First-principles data

Al-for-Si substitution at the β-Si3N4(0001)/Si-terminated CoSi2(111) CSL interface, solute on an Si site, 2.3 Å from the interface, 0.49 nm²/solute, 4:1 matched surface cells, rotated 0°, Si3N4 strained by -1.2%/-1.2% | DFT-r2SCAN (remark: not checked against measurements; an idealized interface, with no sites tried inside the Si3N4) | impurity segregation energy with respect to a substitutional lattice site in bulk CoSi2 (negative if bound) -0.09 eV